Calculated properties

Within r²SCAN, trigonal Ti4CSb2N [P-3m1, no. 164] is found to have a ρ_ph(300 K) in the ab plane of 19.55 μΩ-cm, a 300 K lattice-scattering resistivity along c of 39.33 μΩ-cm, an electron-phonon interaction constant lambda of 0.415 and an electronic mean free path at T = 300 K of 5.869 nm. Within r²SCAN, rhombohedral BaRhZn2 [R3m, no. 160] (keeping the BaRhCu2 lattice) is found to have a ρ_ph(300 K) in the ab plane of 31.38 μΩ-cm, a 300 K lattice-scattering resistivity along c of 104.6 μΩ-cm, an electron-phonon interaction constant lambda of 0.513 and an electronic mean free path at T = 300 K of 5.644 nm.